Calculated properties

| formula | symmetry | theory | remark | formation enthalpy [eV per atom] | experiment |
|---|---|---|---|---|---|
| monoclinic Y6AsSb5 | C2/m | HSE06 hybrid DFT | doubtful: it includes the strain energy of another functional's geometry | -1.46 | - |
| monoclinic Sn2Cd2PSb3 | C2 | HSE06 hybrid DFT | - | -0.10 | - |
| Ca2Pt2SiGe5 | Amm2 | vdW-DF-C09 | doubtful: it includes the strain energy of another functional's geometry | -0.60 | - |
| orthorhombic Ag6Eu2SrSi6 | Fmmm | DFT (PBEsol) | - | -0.42 | - |
| CoPd5HfGe4 | Amm2 | HSE06 hybrid DFT | - | -0.55 | - |
| cubic GaNiCoTi | F-43m | HSE06 hybrid DFT | doubtful: it includes the strain energy of another functional's geometry | -0.65 | - |
| Sr4HgPb2 | R-3m | DFT-LDA | doubtful: it includes the strain energy of another functional's geometry | -0.63 | - |
| cubic InCuRhNb | F-43m | BLYP | doubtful: it includes the strain energy of another functional's geometry | -0.08 | - |
| monoclinic Sb2SeS3 | Cm | rVV10 | - | -0.31 | - |
| Na2TeF6 | P312 | DFT (PBEsol) | - | -2.42 | - |
| Sb2Se3 | P21/m | DFT (PBEsol) | - | -0.22 | Sb2Se3 (Pnma): formation enthalpy = -128.7 kJ/mol, or -0.26678 eV/atom (298.15 K) |
| orthorhombic Sc5Zr3Mg6 | Amm2 | PET-MAD-S 1.6 (machine-learned potential) | - | -0.02 | - |
| HfZr2Se3S3 | Cm | r2SCAN-L | doubtful: it includes the strain energy of another functional's geometry | -1.63 | - |
| ZrFeNiSi2 | I-4m2 | DFT (PBEsol) | - | -0.82 | - |
| orthorhombic AlGaNiRu | Pmmm | r2SCAN meta-GGA | - | -0.59 | - |
| CaMgGe4O10 | Pmc21 | r2SCAN meta-GGA | - | -2.22 | - |